DFT results

Within DFT-PBEsol, KZnSb (P63mc) (on the lattice of KSnSb) is found to have a mean distance to the nearest neighbour of 2.904 Å and a mean distance from the Zn site to its 3 nearest neighbours of 2.530 Å.
Within DFT-PBEsol, GaBi (P4/nmm) (on the lattice of InBi) is found to have a mean distance to the nearest neighbour of 3.002 Å and a mean distance from the Ga site to its 12 nearest neighbours of 3.484 Å.
Within DFT-PBE, Be₂YN₂Cl (P6̄m2) (on the lattice of Be2ScN2Cl) is found to have a mean distance to the nearest neighbour of 1.937 Å and a mean distance from the Y site to its 6 nearest neighbours of 2.316 Å.
h-TiAl₂ (+2.4% uniaxial strain along [100], other dimensions held) was studied in DFT-PBE, where its mean distance to the nearest neighbour equals 2.753 Å, its shortest distance from Ti to its first shell of neighbours equals 2.755 Å and its longest distance from Ti to its first shell of neighbours equals 3.053 Å.